Q: What does DFT-PBEsol give for a neutral vacancy on the La sublattice (V_La) (site 1 of 3) in Ca-La compound Ca3La5 (P4/mmm) (32-atom simulation cell, La-rich chemical potentials)?
A: The formation energy E_f is 1.4 eV.

Q: What does MS0 give for a neutral Mg vacancy in MgZnAl4O8 (R3m) (56-atom cell, from the pure elements) (remark: doubtful: it includes the strain energy of another functional's geometry)?
A: The formation energy E_f is 8.4 eV.

Task: estimate the hybrid DFT (HSE06) result for a neutral Nb vacancy in Nb6MoSn (Pm-3) (32-atom cell, from the pure elements) (remark: doubtful: it includes the strain energy of another functional's geometry).
Answer: formation energy E_f 3.7 eV

Q: What does DFT-PBEsol give for neutral interstitial H (H_i) in Pd-Cu compound PdCu3 (P63/mmc) (24-atom simulation cell, Pd-rich chemical potentials)?
A: The formation energy E_f is 0.0 eV.

Task: estimate the DFT (r2SCAN) result for neutral interstitial O (O_i) in platinum titanium niobium sulfide (PtTiNb2S8) (P3m1) (36-atom cell, μ_i = μ_i(pure element)) (remark: doubtful: it includes the strain energy of another functional's geometry).
Answer: formation energy E_f -0.2 eV

Task: estimate the r2SCAN+D3(BJ) result for a neutral Cu interstitial in In2Ga3N5 (I-4m2) (50-atom cell, from the pure elements).
Answer: formation energy E_f 3.9 eV

Q: What does OFR2 give for a neutral Cd interstitial in Sr2CdO3 (Imm2) (30-atom cell, from the pure elements) (remark: doubtful: it includes the strain energy of another functional's geometry)?
A: The formation energy E_f is 3.5 eV.

Q: What does OFR2 give for a neutral O interstitial in Sn2Ge3 (Cm) (30-atom cell, Sn-rich) (remark: doubtful: it includes the strain energy of another functional's geometry)?
A: The formation energy E_f is -1.7 eV.

Q: What does SevenNet-0 (machine-learned potential) give for neutral interstitial O (O_i) in Ag-Cu-In compound Ag12CuIn3 (P4/mmm) (32-atom cell, μ_i = μ_i(pure element))?
A: The formation energy E_f is -0.5 eV.

Q: What does r2SCAN+SOC give for a neutral vacancy on the Ru sublattice (V_Ru) (site 3 of 4) in Ru-Ir-Ni-Al compound Ru4IrNiAl6 (P4mm) (48-atom cell, μ_i = μ_i(pure element)) (remark: doubtful: it includes the strain energy of another functional's geometry)?
A: The formation energy E_f is 1.6 eV.

Task: estimate the DFT-PBEsol result for a neutral vacancy on the Ca sublattice (V_Ca) in CaSiF6 (Fm-3m) (32-atom cell, μ_i = μ_i(pure element)).
Answer: formation energy E_f 14.2 eV

Task: estimate the MACE-MPA-0 (machine-learned potential) result for a neutral P vacancy in Al6PAs3Sb2 (P3m1) (48-atom cell, from the pure elements).
Answer: formation energy E_f 2.9 eV

Task: estimate the rev-vdW-DF2 result for a neutral Te-on-Sc antisite (5-fold site) in Sc8P3Te3S (R-3m) (30-atom cell, from the pure elements) (remark: doubtful: it includes the strain energy of another functional's geometry).
Answer: formation energy E_f -1.2 eV

Task: estimate the optB88-vdW result for a neutral C interstitial (C_i) in hafnium tantalum aluminum carbide (Hf3TaAl2C2) (P3m1) (32-atom cell, μ_i = μ_i(pure element)) (remark: doubtful: it includes the strain energy of another functional's geometry).
Answer: formation energy E_f 0.9 eV

Q: What does AM05 give for a neutral Ga-on-In antisite (site 1 of 2) in In2Ga2Al3Sb7 (P1) (28-atom cell, from the pure elements) (remark: doubtful: it includes the strain energy of another functional's geometry)?
A: The formation energy E_f is -0.1 eV.

Q: What does MS-B86bl give for a neutral vacancy on the Se sublattice (V_Se) in shandite-type Pb2Pd3Se2 (28-atom cell, μ_i = μ_i(pure element)) (remark: doubtful: it includes the strain energy of another functional's geometry)?
A: The formation energy E_f is 2.0 eV.

Q: What does DFT (LDA) give for a neutral Al-on-In antisite (site 1 of 3) in In3Ga3Al2As8 (R3m) (64-atom cell, from the pure elements) (remark: doubtful: it includes the strain energy of another functional's geometry)?
A: The formation energy E_f is -0.6 eV.

Q: What does DFT (r2SCAN) give for a neutral Sb-on-Ga antisite defect (Sb_Ga) (site 2 of 4) in indium gallium aluminum antimonide (InGa4AlSb6) (Pm) (24-atom cell, μ_i = μ_i(pure element)) (remark: doubtful)?
A: The formation energy E_f is 1.9 eV.

Task: estimate the PET-OMAD-S (machine-learned potential) result for a neutral P vacancy in Ba2ScP2 (C2/c) (30-atom cell, from the pure elements).
Answer: formation energy E_f 3.5 eV

Q: What does WC give for a neutral vacancy on the Sb sublattice (V_Sb) in SnMnSb2O8 (Cmmm) (24-atom cell, μ_i = μ_i(pure element)) (remark: not the ground state; doubtful: it includes the strain energy of another functional's geometry)?
A: The formation energy E_f is 4.0 eV.

Task: estimate the DFT-PBEsol result for a neutral Pd-on-Hf antisite defect (Pd_Hf) in Al3AuNiPdHf3 (P3) (27-atom cell, μ_i = μ_i(pure element)).
Answer: formation energy E_f 0.8 eV

Q: What does hybrid DFT (HSE06) give for a neutral C interstitial (C_i) in ε-Fe3C (24-atom simulation cell, C-rich chemical potentials) (remark: doubtful: it includes the strain energy of another functional's geometry)?
A: The formation energy E_f is 3.2 eV.

Q: What does DFT (LDA) give for a neutral vacancy on the N sublattice (V_N) (next to 3 Ga and 3 In) in ordered In0.75Ga0.25N (R-3m) (32-atom cell, μ_i = μ_i(pure element)) (remark: doubtful: it includes the strain energy of another functional's geometry)?
A: The formation energy E_f is 1.8 eV.

Q: What does SCAN+rVV10 give for a neutral vacancy on the Zn sublattice (V_Zn) (site 4 of 4) in ordered ZnS0.75Te0.25 (R3m) (32-atom cell, μ_i = μ_i(pure element)) (remark: doubtful: it includes the strain energy of another functional's geometry)?
A: The formation energy E_f is 3.2 eV.

Task: estimate the DFT (r2SCAN) result for a neutral vacancy on the Hf sublattice (v_Hf) (site 1 of 2) in vanadium hafnium tantalum carbide (VHfTaC3) (P3m1) (48-atom cell, μ_i = μ_i(pure element)).
Answer: formation energy E_f 6.1 eV

Q: What does MACE-MPA-0 (machine-learned potential) give for a neutral S vacancy (next to 2 Ba and 4 Sr) in BaSr3S4 (Cmmm) (48-atom cell, from the pure elements)?
A: The formation energy E_f is 4.4 eV.

Q: What does r2SCAN+D3(BJ) give for neutral interstitial Cu (Cu_i) in P (Amm2) (24-atom cell, μ_i = μ_i(pure element))?
A: The formation energy E_f is 0.2 eV.

Task: estimate the DFT (r2SCAN) result for a neutral vacancy on the Al sublattice (V_Al) in Ag-Al compound Ag4Al3 (R3) (28-atom simulation cell, Ag-rich chemical potentials).
Answer: formation energy E_f 0.3 eV

Q: What does AM05 give for a neutral vacancy on the Ba sublattice (V_Ba) in barium palladium selenide (Ba2PdSe) (R-3m) (28-atom cell, μ_i = μ_i(pure element)) (remark: doubtful: it includes the strain energy of another functional's geometry)?
A: The formation energy E_f is 4.7 eV.

Q: What does DFT (r2SCAN) give for a neutral vacancy on the Pd sublattice (V_Pd) (site 2 of 3) in Ba-Pd-Zn-In compound Ba2Pd4ZnIn3 (C222) (30-atom cell, μ_i = μ_i(pure element))?
A: The formation energy E_f is 1.0 eV.

Task: estimate the DFT (r2SCAN) result for a neutral vacancy on the Pd sublattice (V_Pd) (next to 1 Al, 6 Pd and 7 Sc) in Sc-Pd-Al compound Sc2Pd3Al (P-3m1) (48-atom cell, μ_i = μ_i(pure element)).
Answer: formation energy E_f 2.0 eV

Task: estimate the DFT-PBEsol result for a neutral vacancy on the Sc sublattice (V_Sc) (next to 2 As, 1 Se and 3 Te) in Sc6As2Te3Se (C2/m) (36-atom cell, μ_i = μ_i(pure element)).
Answer: formation energy E_f 1.8 eV